Computed values

1. trigonal BaY₆Si₃B₆O₂₄F₂ in P3m1, No. 156: r²SCAN interband spacing to the next-higher band at the electron band edge 0.38 eV, smallest energy separation to the next band among states near the valence band maximum 0.00 eV, hole effective mass in the lightest direction 11.27 mₑ, maximum eigenvalue of the hole effective-mass tensor 47.72 mₑ, abs(E_v↑ − E_v↓) 0.00 eV, splitting between the top two valence bands at the VBM 0.01 eV